Q: What does DFT-HSE06 give for an oxygen vacancy complexed with a silicon atom occupying a zirconium lattice site (VO–SiZr) in m-ZrO2 (charge -1, spin 1/2, on the O site with 3 Zr at a mean 2.09 Å, about C1 symmetry, nucleus: Zr with 6 O at 2.03 to 2.31 Å and 1 Si at 2.77 Å, 2.77 Å from the atom with the most spin) (remark: the isotropic part lacks core polarization)?
A: The axial ⁹¹Zr hyperfine coupling b (A∥ = a + 2b) is -10.0 MHz.